Calculations on the (Sn(Si) + C(i)) complex in diamond cubic silicon (charge +1, spin 1/2, about Cs symmetry, nucleus: Si with 4 Si at 2.31 to 2.36 Å, 3.39 Å from the atom with the most spin, mean of 2 alike) with PBEsol on HSE06 geometries (remark: sensitive to the k-mesh; rough, as it's sensitive to the k-mesh; the isotropic part lacks core polarization) yield a ²⁹Si isotropic hf coupling (Axx + Ayy + Azz)/3 of -25.7 MHz and a ²⁹Si anisotropic HFCC A_aniso (A∥ = A_iso + 2A_aniso) of -1.61 MHz.